Simulation summary

crystal  space group  system  functional  computed electronic band gap [eV]
Pd4AgSn (100) surface  C2/m  4.2 Å slab  r2SCAN+D3(BJ)  0.00
ordered FrCl0.4I0.6  C2/m  -  DFT (r2SCAN)  4.02
ordered Cs0.5Rb0.5PbBi (010) surface  Imm2  14.0 Å slab  DFT (r2SCAN)  0.72
ErTiGe  P4/nmm  -  hybrid DFT (HSE06)  0.00
ScSbSe3  P21/m  isolated sheet, 2L  BEEF-vdW  0.88
Cd2Hg2Te3S  P1  -  hybrid DFT (HSE06)  0.73
Ti4CN3  P2/c  -  DFT (r2SCAN)  0.00
KLi2AgI4  Aem2  -  DFT (PBEsol)  2.77
Hf4IrAs (101) surface  P4/mcc  6.3 Å slab  DFT (LDA)  0.00
ScOsGe (10-10) surface  P-62m  6.0 Å slab  hybrid DFT (HSE06)  0.00
Sc3ZnGa3Ge2 (10-10) surface  P-62m  5.9 Å slab  DFT (PBEsol)  0.00
Pd2AgCu3  -  slab model of the (101) surface, approximately 8 Å thick, {310} in cubic notation, with lithium replacing the outermost copper  hybrid DFT (HSE06)  0.00
Hf2ZrNi4Ge2Si2  Imm2  -  AM05  0.00
Y3Sc2  R-3m  (11-20) surface, 6.8 Å film  HSEsol  0.00
LiSr2RuO6 (100) surface  I4/m  5.4 Å slab  hybrid DFT (HSE06)  2.40
Lu2Zr2O7  C2/m  -  hybrid DFT (HSE06)  5.84
ThNiSi (110) surface  I41md  4.3 Å slab  DFT (LDA)  0.00
Au2Cu8Ge  -  slab model of the (100) surface, about 13 Å thick, orientation given in the ordered crystal's axes, with platinum in place of the outermost gold  DFT (LDA)  0.00
GaB2P3  Imm2  (100) surface, 10.1 Å film  r2SCAN+SOC  0.81
Lu2Te3  R-3  (11-20) surface, 3.7 Å film  hybrid DFT (HSE06)  1.75
LaAg2Zn (11-20) surface  R-3m  4.6 Å slab  hybrid DFT (HSE06)  0.00
UCdO4  Cmmm  (010) surface, 7.1 Å film  HSEsol  3.77
Y4N2STeSe  Cm  -  hybrid DFT (HSE06)  1.88
TlPS3 (110) surface  Immm  15.4 Å slab  hybrid DFT (HSE06)  2.93